Calculated properties

When the (001) face of SrNi4P2 in P4_2/mnm (film thickness 3.5 Å) is calculated with DFT-r2SCAN, the work function Φ is 3.06 eV. We ran DFT-PBEsol on MnCo3B2 in Fmm2 and found that its DOS near EF (about ±0.4 eV) is 0.879 states/eV per atom, its spin polarization near the Fermi level is -22.34 % and its largest atomic spin magnetic moment is 2.216 Bohr magnetons. When Ru4TaNb3C6 in P1 is calculated with DFT-HSE06, the DOS near EF (about ±0.4 eV) is 0.277 states/eV per atom and the energy of mixing ΔE_mix (reference states: Ru2Ta2C3 and Ru2Nb2C3, both in space group C2/m) is -0.433 meV per atom. We ran rev-vdW-DF2 on CrPt7 in Fm-3m and found that its DOS near EF (about ±0.4 eV) is 1.329 states/eV per atom, its spin polarization near the Fermi level is 24.22 % and its largest atomic spin magnetic moment is 3.047 Bohr magnetons. When La2Pd3Zn6 in P31m is calculated with DFT-r2SCAN, the unit-cell parameter a is 7.694 angstrom and the lattice constant c is 4.097 angstrom. When the (001) face of IrIn2O6 in P4_2/mnm (film thickness 9.8 Å) is calculated with r2SCAN+D3(BJ) (remark: doubtful: it includes the strain energy of another functional's geometry), the surface formation energy is 1.85 J m⁻². When V4ZnC2S in P-6m2 is calculated with DFT-PBEsol, the V/N is 11.3 Å³ per atom. When the (100) face of SrNiSi3 in I4mm (film thickness 10.4 Å) is calculated with DFT-PBEsol, the DOS near EF (about ±0.2 eV) is 0.421 states/eV per atom. When Mg2Cd3HgTe6 in P3m1 is calculated with DFT-r2SCAN, the unit-cell parameter a is 4.622 angstrom and the lattice constant c is 22.56 angstrom. We ran DFT-HSE06 on In substituting for Cd (site 2 of 2) in MgCd2Hg2Te5 in Cm (1 in 6) and found that its computed largest energy gap near the Fermi level is 0.928 eV and its computed highest occupied to lowest unoccupied eigenvalue gap is 0.000 eV. We ran DFT-HSE06 on the (100) face of Ti8Si in I4/mmm (film thickness 4.3 Å) and found that its work function Φ is 3.46 eV. We ran DFT-PBEsol on MnFe2C in P2_1/c and found that its mean nearest-neighbour (NN) distance of manganese for a coordination number of 2 is 1.977 angstrom and its mean nearest-neighbour (NN) distance of iron for a coordination number of 2 is 1.945 angstrom. When the (110) face of Pd2Au2Cu in C2/m (film thickness 10.6 Å) is calculated with optB88-vdW (remark: doubtful: it includes the strain energy of another functional's geometry), the surface formation energy is 1.62 J m⁻². We ran DFT-r2SCAN on a neutral molybdenum-on-titanium antisite defect (MoTi) (next to 4 Mo, 6 Si and 2 Ti) in Ti2TaMoSi4 in Pmm2 (32-atom supercell, referenced to the pure elements) and found that its defect formation energy is 1.01 eV. We ran DFT-PBEsol on the (100) surface of FeAsO4 in Pmn21 (5.8 Å film) (remark: not the ground state) and found that its net magnetization is 0.83 μB per atom. We ran DFT (LDA) on Ag5F6 in C2/m and found that its DOS near EF (about ±0.4 eV) is 0.486 states/eV per atom.